Computed values

According to HSE06 on r2SCAN geometries, a Ga atom (neighbours O at 1.85, 1.86, 1.89 and 2.10 Å; nearest metal Ga at 2.86 Å; 1.85 Å from the defect) with the most spin in its sphere at an O vacancy (charge +1; the missing O was bonded to 1 In, 1 Ga and 2 Zn; nearest metals Ga at 1.8 Å, Zn at 2.0 Å, In at 2.3 Å, Zn at 2.6 Å and Ga at 3.5 Å) in underdense amorphous InGaZnO4 of density 5.53 g/cm³ (remark: not checked against measurements; a learned potential made the glass; this method's Ga and In couplings were 30 to 70% too small in two measured radicals; the isotropic part lacks core polarization; this form is never the stable one in HSE06) has a ⁶⁹Ga isotropic HFC constant of 836 MHz, a principal ⁶⁹Ga hyperfine coupling constant of smallest magnitude of 805 MHz, an intermediate-magnitude principal value of the ⁶⁹Ga hyperfine tensor of 807 MHz and a largest-magnitude principal component of the gallium-69 hyperfine interaction of 897 MHz.
At the r2SCAN+rVV10//rev-vdW-DF2 level, SiH(ads) on Mo(321) (1.11 nm² cell) shows a mean formation energy per adsorbate at 0.9 per nm², against SiH4(g) and H2(g) of -2.05 eV, a mean formation energy per adsorbate at 3.6 per nm², against SiH4(g) and H2(g) of -1.96 eV, a mean formation energy per adsorbate at 5.4 per nm², against SiH4(g) and H2(g) of -1.84 eV, a mean formation energy per adsorbate at 7.2 per nm², against SiH4(g) and H2(g) of -1.75 eV, a mean formation energy per adsorbate at 9.0 per nm², against SiH4(g) and H2(g) of -1.65 eV and a mean formation energy per adsorbate at 10.8 per nm², against SiH4(g) and H2(g) of -1.61 eV.
At the r2SCAN+rVV10 level, the reaction MoHOBr2* + H2 → MoH2Br2(OH)* on Si(100)-(2×1), with one H on each dimer atom, carrying the product of MoO2Br2 → MoOBr2(H)* + O* (with what it took from the surface in brackets) (1.18 nm² cell) (remark: not checked against measurements; a higher saddle may lie on the way) shows an Ea from the adsorbed state of 1.44 eV and an ETS relative to the separated reactants of 1.39 eV.
At the harmonic transition-state theory on rev-vdW-DF2 level, the reaction Ru(acac)3* → Ru(acac)2* + acac* on Ru(0001) precovered with 3.8 NH per nm² (1.59 nm² cell, acac: acetylacetonate) (remark: this method missed its lab check on clean surfaces' barriers; the barrier may be too high, as the path starts above the reactants' lowest state; any barrier to entering the layer is left out; DFT didn't follow the whole path; may be too fast, as any rise to the separated fragments isn't counted) shows a log₁₀ of the reaction probability per gas-surface collision at 300 °C, without blocking by the layer of 0.0.
At the rev-vdW-DF2 level, the loss of one Br atom from adsorbed Ti(NH3)Br3 to the N/Ti-terminated TiN(100) surface, leaving Ti(NH3)Br2* and Br* shows a stretched Ti-Br bond length in the TS geometry (bond breaking) of 3.92 angstrom, a ν‡ (magnitude of the imaginary frequency, fixed slab) of 34 cm-1, a net Bader charge of the adsorbate at the transition state of -0.48 e and a ΔZPE‡ (forward) of -0.01 eV.
At the ωB97M-V/SMD//B3LYP-D4 level, Zr–O bond cleavage in ZrF3-OZr(OH)3 (a cluster model of ZrO2) by OH⁻ in aqueous solution (3 further explicit waters, etchant at 1 mol/L, hydrolysis) (remark: this method missed its lab check; the metal has fewer neighbors than in many solids, so may react far more easily than its film; the metal may hold too few waters; ωB97M-V's barriers on metals are below measured ones; forms with a further bridge, which can be much lower, were left out) shows a gas-phase electronic component of the free-energy barrier at 25 °C of 36.0 kJ mol⁻¹, a continuum solvation component of the Gibbs free energy barrier at 25 °C of 27.1 kJ mol⁻¹, a vibrational zero-point term in the activation Gibbs energy at T = 25 °C of -3.2 kJ mol⁻¹, a thermal enthalpy term in the activation free energy at 25 °C of -2.4 kJ mol⁻¹ and an entropy term (-TΔS) of the free energy barrier at 25 °C of 4.9 kJ mol⁻¹.
According to rev-vdW-DF2, cyclo[C(C)CCHCHCH] adsorbed on Ir(111) has a nearest surface Ir distance from adsorbate C of 2.00 angstrom, a maximum C-C bond length within the adsorbate of 1.48 angstrom and a C–H bond length in the adsorbate of 1.09 angstrom.
At the HSE06-D3(BJ)//r2SCAN+rVV10 with a CCSD(T) cluster correction level, the etch step (*O)SiF3 + HF(g) + NH3(g) → *OH + NH3(g) + SiF4(g) (HF breaking the last Si-O back bond, with NH3 as the proton's relay; once the site has reacted with 1 HF) on a-SiO2 with F at an areal density of 4.1 × 10¹⁴ cm⁻² (at the Si that starts bonded to F at 1.56, F at 1.57, F at 1.57 and O at 1.61 Å, whose 1.61 Å bond breaks, 1.45 nm² cell) (remark: r2SCAN+rVV10 missed its lab check on barriers; a barrierless path may exist; a higher saddle may lie on the way; one patch of a glass that a learned potential made; one site of one small amorphous model; the saddle covers only a later part of the step; the surface is metastable, as it has a lower form) shows a TS energy relative to isolated reactants of -0.95 eV.
According to transition-state theory on RPBE//r2SCAN+rVV10, the reaction PH3(g) + H* → PH2* + H2(g) (exchange with a surface group; the two bonds swap partners) at a surface Ge atom on H/Ge(001)-(2×1) (2.56 nm² cell) (remark: not checked against measurements) has a log rate (base 10, s⁻¹ per free site) with the gas at 1 Torr as the initial state, at 300 °C of -15.7, a log rate (base 10, s⁻¹ per free site) with the gas at 1 Torr as the initial state, at 400 °C of -12.9 and a log rate (base 10, s⁻¹ per free site) with the gas at 1 Torr as the initial state, at 500 °C of -10.8.
At the HSE06 level, B-site Cr in boron nitride [No. 216] (in its lowest form at each charge) (remark: not checked against measurements) shows a defect relaxation volume for q = 0 of 10.3 Å^3, a minimum dE_f/dε over defect orientations for biaxial tensile strain in the (001) plane, charge state 0 of -456 meV/%, a max. slope of formation energy vs. (001) biaxial tensile strain across orientational variants of the defect, charge 0 of -382 meV/%, a strain derivative of the defect formation energy for uniaxial stress along [110] (tensile strain positive), charge state 0, minimum over defect orientations of -293 meV/% and a strain derivative of the defect formation energy for uniaxial stress along [110] (tensile strain positive), charge state 0, maximum over defect orientations of -167 meV/%.
According to ωB97X-D3(BJ), gaseous Cu(acac)(SMe2)⁺ (doublet, cation of: (acetylacetonato)(dimethyl sulfide)copper) has a min. Cu-O distance (centre to ligand) of 1.817 angstrom, a max. central atom-ligand distance d(Cu-O) of 1.868 angstrom, a d(Cu–S) of 2.252 angstrom, a ∠O–Cu–O of 99 degrees, a θ_min(O–Cu–S) of 100 degrees and a maximum bond angle θ(O-Cu-S) of 161 degrees.
At the scalar-relativistic r2SCAN level, an isolated pair of neutral Cr and Zr atoms (lowest electronic state found, spin-unrestricted) shows a ⟨S²⟩ at 0.25 Å of 2.01, a ⟨S²⟩ at 0.3 Å of 2.30, a ⟨S²⟩ at 0.35 Å of 6.01, a ⟨S²⟩ at 0.4 Å of 6.01, a ⟨S²⟩ at 0.45 Å of 2.01 and a ⟨S²⟩ at 0.5 Å of 0.00.
According to r2SCAN on HSE06 geometries, interstitial Mo in m-hafnium dioxide (charge -3, spin 1/2, about C1 symmetry, nucleus: O with 4 Hf at 2.11 to 2.25 Å, 3.63 Å from the atom with the most spin) (remark: this charge is never the stable one) has a ¹⁷O quadrupole coupling constant of -0.92 MHz and a site spin magnetisation (Voronoi-cell integration) of 0.040 electrons.
According to r2SCAN-D4//PBE0-D3(BJ), the gas-phase reaction FeCpI(CO)2 → FeI(CO)2 + Cp (remark: not checked against measurements; a ground state's spin is unsure) has a bond dissociation enthalpy (BDE) at 298 K of 327.1 kJ mol⁻¹.
According to DD-r2SCAN + one-dimensional multiphonon theory with HSE06 coupling, interstitial H in hexagonal lanthanum(III) oxide (net spin 1 μB at charge 0 and 0 μB at charge -1, in a metastable form at charge 0) (remark: one charge is never the lowest (negative U); the host also self-traps holes; from an extrapolated curve; other routes probably dominate; near or past the s-wave limit, so it only shows fast capture; such values missed their lab check badly, and real capture can be far faster) has a hole capture cross section by direct multiphonon emission at 300 K for the defect in charge state -1 of 5.4e-17 cm².
According to r2SCAN + Boltzmann transport with a constant relaxation time, hafnium indium carbide MAX phase (r2SCAN structure) (remark: this method missed its lab check on Hall coefficients for a constant mean free path; the mean Hall coefficient's sign depends on the scattering that is assumed; so anisotropic that a polycrystal's value can lie far from the mean) has an ordinary RH (B ∥ a, B → 0, 295 K) of -4.88 ×10⁻¹⁰ m³/C, a low-field ordinary Hall coefficient RH at 295 K for B ∥ c of 1.80 ×10⁻¹⁰ m³/C and a 295 K ordinary Hall coeff. (low field, avg. over directions, − for electrons, + for holes) of -2.65 ×10⁻¹⁰ m³/C.
According to HSE06-D3(BJ)//r2SCAN+rVV10, the ligand transfer F* + SiCl3(CH3) → Cl* + SiFCl2(CH3), which hands Cl to a top Al atom (originally bonded to 3 O and 3 F) on fluorinated α-Al2O3(0001) with 15.3 F/nm² (1.37 nm² cell) (remark: not checked against measurements; a surface atom is also pulled from its site; the product has a lower form) has an E_rxn, isolated reactants to isolated products of 2.28 eV and a product desorption energy of 0.66 eV.
According to r2SCAN-D4//ωB97X-D3(BJ), the gas-phase dissociative ionization e⁻ + RhMe → Rh + CH3⁺ + 2 e⁻ (remark: not checked against measurements; a ground state's spin is unsure; an atom's spin-orbit lowering may be too small) has a thermochemical threshold at 0 K of 12.47 eV.
According to RPBE on rescaled rev-vdW-DF2 geometries, Cu in place of one Co atom 0.9 Å below the Co/Si-terminated CoSi(100) surface (remark: the same calculation in rev-vdW-DF2 missed its lab check on pure metals; the clean slab may be magnetic) has a substitution energy ΔE_sub (Cu source: solid Cu, Co sink: bulk ferromagnetic Co) of 0.86 eV.
According to LAK + Boltzmann transport with a constant relaxation time, ZnNiLa [No. 189] (r2SCAN structure) (remark: the same calculation in r2SCAN missed its lab check on Hall coefficients for a constant mean free path) has an ordinary RH (B ∥ a, B → 0, 295 K) of -2.23 ×10⁻¹⁰ m³/C, a low-field ordinary Hall coefficient RH at 295 K for B ∥ c of 1.66 ×10⁻¹⁰ m³/C and a 295 K ordinary Hall coeff. (low field, avg. over directions, − for electrons, + for holes) of -0.929 ×10⁻¹⁰ m³/C.
According to PBEsol on r2SCAN geometries, Nb substituting for Cu at an intrinsic stacking fault (ISF) on (111) in copper [No. 225] (remark: not checked against measurements) has a ΔE_seg (site adjacent to the fault plane, nearest position, negative = segregation favored) of 0.020 eV and a ΔE_seg (most favorable site near the fault, negative = segregation favored) of -0.022 eV.
According to RPBE on rescaled r2SCAN geometries, a freestanding 0.44-nm-diameter nanowire oriented along the [010] direction of titanium disilicide [No. 70] (with a the shortest axis and c the longest, 9 atoms per repeat, as Ti3Si6) (remark: partly reconstructed from the ideal cut) has an electronic DOS per atom at the Fermi energy (smearing applied, Fermi energy in the bandgap) of 0.0011 states/(eV atom).
According to B2GP-PLYP-D3(BJ)//ωB97X-D3(BJ), the gas-phase dissociative ionization e⁻ + Ni(CO)2(PMe3) → Ni(CO)(PMe3) + CO⁺ + 2 e⁻ (remark: not checked against measurements) has a thermochemical threshold at 0 K of 15.84 eV.
At the ωB97M-V//ωB97X-D3(BJ) level, the exit-channel complex of the gas-phase SiH3N(CH3)2 + SiH2Cl2 → SiH3SiHCl2 + HN(CH3)2 silylation (singlet) (remark: not checked against measurements) shows an enthalpy relative to the separated reactants at 298 K of 23.2 kJ mol⁻¹.
According to r2SCAN-D4//PBE0-D3(BJ), the gas-phase reaction RhCl(CO)2 → Rh(CO)2 + Cl (remark: not checked against measurements) has a ΔHr(T = 298 K) of 373.0 kJ mol⁻¹.
According to HSE06, a Zn vacancy next to interstitial H in wurtzite zinc(II) oxide (charge +1, spin 1, about Cs symmetry, nucleus: O with 3 Zn at 2.01 to 2.02 Å, with the most spin, mean of 2 alike) has a p-orbital spin population in the atom's PAW sphere of 0.671 electrons.
At the r2SCAN+rVV10 level, an MFM capacitor at 0 V (ferroelectric: tetragonal P4mm PbZr0.5Ti0.5O3 (001), both electrodes: Pt (001)) (17 cation planes thick, ending in (Zr,Ti)O2, ordered alloy, fcc Pt strained to fit the film, abrupt single-domain model, at the interface that the polarization points away from) (remark: not checked against measurements) shows an interface distance d from the film's terminal cations to the electrode's first atomic layer of 2.37 angstrom, a buckling of the interfacial electrode plane of 0.00 angstrom, a σ_Bader (electrode half next to the interface) of 1.36 e/nm², an average net Bader charge of the outermost O in the film of -1.13 e and a signed distance from the film's outermost cation plane to its outermost oxygen atom (outward positive) of 0.29 angstrom.
At the harmonic transition-state theory on rev-vdW-DF2 level, bond scission in SiHBr3* yielding SiHBr2* + Br* on Si-terminated TiSi(210) (axes chosen so that b < c < a) (remark: this method missed its lab check on barriers; it probably has a faster way to split) shows a 200 °C forward rate constant, log10(k/s⁻¹) of 10.9, a 300 °C forward rate constant, log10(k/s⁻¹) of 11.2, a 400 °C forward rate constant, log10(k/s⁻¹) of 11.4, a common logarithm of the rate constant of the back reaction in s⁻¹ per site, at 300 °C and unit coverages of 4.8 and a reactive sticking coefficient at 300 °C (log10) of 0.0.
At the HSE06 on r2SCAN geometries level, an O atom (bonded to 1 Ga and 2 Zn at 1.83 to 1.92 Å) in amorphous InGaZnO_x (In/Ga/Zn molar ratio 1/3/6) (defect-free, quenched sample 1) (remark: such values missed their lab check; a learned potential made the glass) shows a C_Q (e²qQ/h) of ¹⁷O of 4.60 MHz.
At the RPBE on PBEsol geometries level, the Ta vacancy at the 1/2⟨111⟩ screw dislocation line in tantalum metal [No. 229] (Burgers vector 1/2⟨111⟩, line along ⟨111⟩, one defect per 8.5 Å of line) (remark: the same calculation in r2SCAN missed its lab check) shows a dislocation binding energy Eb (Eb > 0 means attraction) of 0.50 eV.
At the r²SCAN level, an In atom (with a share of the trapped electrons; neighbours O at 2.12, 2.15 and 2.16 Å; nearest metal In at 2.87 Å; 1.53 Å from the defect) at an O vacancy (charge 0; the missing O was bonded to 3 In; nearest metals In at 1.5 Å, In at 1.9 Å, In at 2.6 Å, In at 3.0 Å and In at 3.5 Å) in amorphous InGaZnO_x (In/Ga/Zn molar ratio 10/1/1) (remark: such values missed their lab check, which had only other elements; a learned potential made the glass) shows a QCC C_Q for In-115 of -213 MHz and a quadrupolar asymmetry parameter ηQ of 0.33.
At the RPBE//PBE0-D3(BJ) level, the gas-phase reaction CHCCHCCF2 → CHCCHCCF + F (remark: not checked against measurements) shows a ΔHr(T = 298 K) of 438.4 kJ mol⁻¹.